DFT results

| formula | symmetry | theory | long-wavelength refractive index | electronic part of the relative permittivity (ε_el) | refractive index at a wavelength of 589 nm | optical birefringence (λ → ∞) | birefringence at a wavelength of 589 nm | Abbe value |
|---|---|---|---|---|---|---|---|---|
| CaWO4·2H2O | C2/c | r2SCAN+rVV10 shifted to the HSE06 gap | 1.70 | 2.90 | 1.72 | 0.017 | 0.019 | 47 |